Calculated properties

Formula	Space group	System	Theory	Remark	Result
Be12Nb	No. 139	V_Be^0 (12-fold site), periodic cell with 52 atoms	DFT (r2SCAN)	-	density of states N(E) averaged over approximately EF ± 0.4 eV 0.188 states/eV per atom
Sr3Ag2	No. 148	-	DFT (r2SCAN)	-	density of states N(E) averaged over approximately EF ± 0.4 eV 0.719 states/eV per atom
CaPt4P2	No. 136	V_Pt^0, periodic cell with 28 atoms	hybrid DFT (HSE06)	-	density of states N(E) averaged over approximately EF ± 0.4 eV 0.348 states/eV per atom
Sr2AuZn3	No. 69	Ga_Zn (site 2 of 2), 1/18 substitution	r2SCAN+D3(BJ)-ATM	-	density of states N(E) averaged over approximately EF ± 0.4 eV 0.577 states/eV per atom
SrIn6Ga2	P4/mmm	-	DFT (r2SCAN)	-	density of states N(E) averaged over approximately EF ± 0.4 eV 0.410 states/eV per atom
Sc2Cu4Al5Ga	No. 65	-	mBEEF	-	density of states N(E) averaged over approximately EF ± 0.4 eV 0.289 states/eV per atom
MgAu5Bi	No. 123	Li_Au (12-fold site), 1/20 substitution	DFT (PBEsol)	-	density of states N(E) averaged over approximately EF ± 0.4 eV 0.352 states/eV per atom
Cd3Ga	Cmcm	-	DFT (r2SCAN)	-	density of states N(E) averaged over approximately EF ± 0.4 eV 0.328 states/eV per atom
Hf5NiSb3	No. 193	-	MS1	-	density of states N(E) averaged over approximately EF ± 0.4 eV 0.614 states/eV per atom
Pd3Te4	No. 227	-	r2SCAN+SOC	-	density of states N(E) averaged over approximately EF ± 0.4 eV 0.542 states/eV per atom
Ca2Pd4Ga3Sn	No. 115	V_Ga^0 (4-fold site), periodic cell with 30 atoms	DFT (PBEsol)	-	density of states N(E) averaged over approximately EF ± 0.4 eV 0.499 states/eV per atom
YNiZn4	No. 187	-	hybrid DFT (HSE06)	-	density of states N(E) averaged over approximately EF ± 0.4 eV 0.422 states/eV per atom
RhCoAl2	Fm-3m	-	hybrid DFT (HSE06)	-	density of states N(E) averaged over approximately EF ± 0.4 eV 0.226 states/eV per atom
Hf2Ti2Al3	No. 65	-	hybrid DFT (HSE06)	-	density of states N(E) averaged over approximately EF ± 0.4 eV 0.405 states/eV per atom
Ru3Ir	P-6m2	Au substituting for Ru (next to 3 Ir and 9 Ru), 1 in 27	r2SCAN-L	-	density of states N(E) averaged over approximately EF ± 0.4 eV 0.898 states/eV per atom
LaRhPd2Al4	No. 166	V_La^0, periodic cell with 32 atoms	r2SCAN+SOC	-	density of states N(E) averaged over approximately EF ± 0.4 eV 0.422 states/eV per atom
Sc3SiSe2	C2/c	neutral H interstitial, 36-atom cell	HSEsol	-	density of states N(E) averaged over approximately EF ± 0.4 eV 0.264 states/eV per atom
MoAl5	P6322	Ti substituting for Mo, 1 in 6	hybrid DFT (HSE06)	-	density of states N(E) averaged over approximately EF ± 0.4 eV 0.185 states/eV per atom
Hf4Zr3N8	C2/m	neutral Zr vacancy (site 1 of 2), 30-atom cell	GAM	-	density of states N(E) averaged over approximately EF ± 0.4 eV 0.169 states/eV per atom
Zr4Sb2AsP	No. 164	-	DFT (r2SCAN)	-	density of states N(E) averaged over approximately EF ± 0.4 eV 0.308 states/eV per atom
Zr6B2CS3	No. 2	Se_S (site 1 of 2), 1/9 substitution	DFT (r2SCAN)	-	density of states N(E) averaged over approximately EF ± 0.4 eV 0.315 states/eV per atom
Ti2Cr2AlC3	P63/mmc	Mn substituting for Cr, 25% Mn	HISS	-	density of states N(E) averaged over approximately EF ± 0.4 eV 0.171 states/eV per atom; spin polarisation of the electronic states near the Fermi level 6.25 %; total magnetic moment per cell 10.24 μB; largest local spin magnetic moment μ_spin 3.075 μB
mcbirneyite (copper(II) orthovanadate)	-	Fe_Cu (5-fold site), 1/6 substitution	DFT (PBEsol)	doubtful: the moment doesn't fit the electron count, so bands are partly filled on this k-mesh	density of states N(E) averaged over approximately EF ± 0.4 eV 0.322 states/eV per atom; spin polarisation of the electronic states near the Fermi level -31.35 %; total magnetic moment per cell 5.313 μB; largest local spin magnetic moment μ_spin 3.587 μB
Zr5Sb3Se	No. 193	Bi_Sb, 1/12 substitution	hybrid DFT (HSE06)	-	density of states N(E) averaged over approximately EF ± 0.4 eV 0.469 states/eV per atom